Computed values

Q: What does r2SCAN on HSE06 geometries give for an iridium dopant on a zirconium site (Ir_Zr) in m-ZrO2 (charge +1, spin 1, about C1 symmetry, nucleus: Zr with 7 O at 2.04 to 2.27 Å, 3.21 Å from the atom with the most spin) (remark: not checked against measurements; the ground state is unsure)?
A: The ⁹¹Zr nuclear quadrupole coupling constant (NQCC) is 26.4 MHz.